At the r2SCAN level, Mg$_{2}$Ca$_{13}$ in P-1, #2 shows a DOS at E$_{F}$ of 1.13 per eV per atom.

According to r2SCAN, Ir$_{3}$LaP in I4mm, #107 (remark: metallic, and in good metals electrons carry most of the heat) has a ratio of bulk to shear moduli (K/G) of 2.62, a longitudinal sound velocity of 4.69 km/s, a shear wave velocity of 2.36 km/s, an average sound velocity of 2.64 km/s, a θ$_{D}$ of 303 K and a theoretical minimum κ$_{L}$ of 0.78 W/(m K).

At the r2SCAN level, Pt$_{2}$Hf$_{2}$Ca in I4/mmm, #139 shows an Im ε$_{inter}$ at ħω = 3 eV of 6.7 and an Im ε$_{inter}$ at ħω = 5 eV of 9.0.

According to r2SCAN, Nd2Al3Ge4 in Cmce has a plasma frequency of 3.45 eV, a √⟨v_F²⟩ of 6.22 ×10⁵ m/s, a λ × ρ$_{0}$ of 29.0 ×10⁻¹⁶ Ω m², a smallest intraband plasma frequency of 2.06 eV, a maximum Drude plasma frequency of 4.80 eV and a ρ$_{0λ}$ along the best axis of 18.6 ×10⁻¹⁶ Ω m².

According to r2SCAN+rVV10 shifted to the HSE06 gap, CuAgBrCl$_{2}$ in P-1, #2 has an index of refraction at 589 nm along a principal axis tilted 42° from a of 2.17, an index of refraction at 589 nm along a principal axis tilted 48° from a of 3.11 and a refractive index at 589 nm in a direction 46° from the b axis of 4.32.

At the r2SCAN level, PtCo in P4/nmm, #129 shows an average Bader volume of Co of 10.3 Å3 and an average Bader volume of Pt of 16.1 Å3.

According to HSE06, Magnéli phase V$_{7}$O$_{13}$ has a theoretical band gap of 0.25 eV.

According to r2SCAN+rVV10, ScAgCsCl$_{6}$ in C2, #5 has a V/N of 32.1 Å³/atom.

According to r2SCAN+U, WVCa$_{2}$O$_{6}$ in I4/m, #87 has an average vanadium spin moment with its induced spin polarisation included of 2 Bohr magnetons and an average tungsten spin moment with its induced spin polarisation included of 1 Bohr magnetons.

According to r2SCAN+rVV10 shifted to the HSE06 gap, C$_{12}$H$_{10}$MnN$_{2}$O$_{6}$ in C2/c, #15 has a direct optical absorption onset E$_{onset}$ at 1 μm⁻¹ of 2.88 eV, a theoretical absorption onset relative to the band gap of 0.00 eV, a direct optical absorption onset E$_{onset}$ at 10 μm⁻¹ of 3.03 eV, a coefficient of direct absorption for 589 nm light of 0.00 per μm and an ideal solar cell efficiency for a 0.5 μm thick absorber with direct absorption only of 4.4 %.

At the r2SCAN+rVV10 level, InTi3Te6 in P21/m shows a V/N of 27.2 Å³/atom.

According to r2SCAN+rVV10, Bi$_{2}$AuRb$_{3}$ in C2/c, #15 has a V$_{zz}$(Bi) of 74.4 ×10²¹ V/m², a Bi quadrupolar asymmetry parameter η$_{Q}$ of 0.98, an unsigned quadrupole coupling constant (QCC) of Bi of 759 MHz and a frequency of the uppermost Bi NQR line of 116 MHz.